First-principles data

[optB88-vdW//rev-vdW-DF2] MoOCl4* + SiCl3* → MoOCl3* + SiCl4* on Mo5Si3(110) (Si termination) (remark: the same calculation in rev-vdW-DF2 missed its lab check; the barrier may be too low, as DFT didn't follow the whole path; a much lower path may exist): activation barrier from the separately adsorbed reactants = 1.23 eV
[rev-vdW-DF2] surface reaction MoOCl4* + SiI3* → MoOCl3* + SiClI3* on the Si-terminated (10-11) surface of hexagonal MoSi2 (remark: this method missed its lab check; the surface itself rearranges; an adsorbate has partly split; the path may rise further; only an estimate, as no saddle converged; further bonds break past the saddle): activation barrier from the separately adsorbed reactants = 1.93 eV
[optB88-vdW//rev-vdW-DF2] surface reaction HCOOH* + Br* ⟶ HCOO* + HBr* on the Mo(111) slab (remark: the same calculation in rev-vdW-DF2 missed its lab check; the path's real top is probably higher; only an estimate, as no saddle converged): activation barrier from the separately adsorbed reactants = 1.49 eV
[RPBE//rev-vdW-DF2] the reaction Ru(Me-amd)2* + H* → Ru(Me-amd)* + HMe-amd* on Al/Ru-terminated RuAl(110), HMe-amd: N,N'-dimethylacetamidine, Me-amd: N,N'-dimethylacetamidinate (remark: the saddle is only one stage's, and another may be higher; the barrier may be far too high, as the path may not begin at the reactant's lowest pose; DFT didn't follow the whole path): activation barrier from the separately adsorbed reactants = 2.56 eV
[RPBE//rev-vdW-DF2] surface step NbF5* + Si* → NbF4* + SiF* on the Si-terminated NbSi2(10-12) surface carrying 13.7 preadsorbed Si per nm², surface cell area 1.53 nm² (remark: a ligand has nearly left the adsorbed molecule; the surface itself rearranges; the layer has a lower arrangement that the search missed): activation barrier from the separately adsorbed reactants = 0.63 eV
[r2SCAN+rVV10//rev-vdW-DF2] surface reaction hfac(ads) + N2H4(ads) → Hhfac(ads) + NH2NH(ads) on Rh(100), Hhfac: hexafluoroacetylacetone (enol), hfac: hexafluoroacetylacetonate (remark: the same calculation in rev-vdW-DF2 missed its lab check; a lower minimum lies just before the saddle): activation barrier from the separately adsorbed reactants = 0.09 eV
[RPBE//rev-vdW-DF2] reaction ZrCpCl3* + SiI3* → ZrCpCl2* + SiClI3* on Si-terminated ZrSi2(021) (axes c < a < b) (remark: the saddle has no imaginary mode on a rigid slab; close to its periodic image, so may depend on the cell's size; a lower path, on which other bonds change too, may exist): activation barrier from the separately adsorbed reactants = 1.30 eV
[RPBE//rev-vdW-DF2] the reaction Ir(cod)(Cp)* + O* → Ir(cod)* + cyclo[CH(O)CHCHCHCH]* on Ir(100), cod: 1,5-cyclooctadiene (remark: the path may rise further; the barrier may be too low, as DFT didn't follow the whole path; only an estimate, as no saddle converged): activation barrier from the separately adsorbed reactants = 0.11 eV
[RPBE//rev-vdW-DF2] the reaction CH3NC(CH3)NC* + O* → CH2NC(CH3)NC* + OH* on Co(0001): activation barrier from the separately adsorbed reactants = 1.50 eV
[RPBE//rev-vdW-DF2] reaction Ru(CH3)Cp(CO)2* + H* → Ru(CH3)(CO)2* + CpH* on Ru(0001) precovered with 10.1 H per nm², surface cell area 1.59 nm² (remark: the layer rearranges into a higher form than its reference, and a lower one may exist; the search may have missed a lower arrangement of the layer; the path may rise further; only an estimate, as no saddle converged): activation barrier from the separately adsorbed reactants = 2.75 eV
[r2SCAN+rVV10//rev-vdW-DF2] surface reaction CH2CCH2* + O* ⟶ CH2CCH* + OH* on the Pt(111) slab (remark: the same calculation in rev-vdW-DF2 missed its lab check): activation barrier from the separately adsorbed reactants = 1.44 eV
[RPBE//rev-vdW-DF2] the reaction Ni(tmeda)Cl* + Al(CH3)3Cl* → Ni(tmeda)(CH3)Cl* + Al(CH3)2Cl* on Al/Ni-terminated NiAl(110), tmeda: tetramethylethylenediamine (remark: a lower minimum lies just before the saddle; only an estimate, as no saddle converged; further bonds break past the saddle): activation barrier from the separately adsorbed reactants = 1.54 eV
[r2SCAN+rVV10//rev-vdW-DF2] reaction Ti(N(CH3)2)2Cl2* + H* → Ti(N(CH3)2)Cl2* + HN(CH3)2* on Al-terminated γ-TiAl(110) precovered with 6.6 H per nm², surface cell area 1.37 nm² (remark: the same calculation in rev-vdW-DF2 missed its lab check on clean surfaces' barriers; the energy of spin polarization is rev-vdW-DF2's; the layer rearranges into a lower form than its reference; the layer has a lower arrangement that the search missed; the barrier may be too low, as DFT didn't follow the whole path; DFT didn't follow the whole path; the slab's lower magnetic state isn't used): activation barrier from the separately adsorbed reactants = 1.99 eV
[optB88-vdW//rev-vdW-DF2] the reaction NH3* + Br* → NH2* + HBr* on Al-terminated D023-ZrAl3(110) (remark: the same calculation in rev-vdW-DF2 missed its lab check): activation barrier from the separately adsorbed reactants = 1.59 eV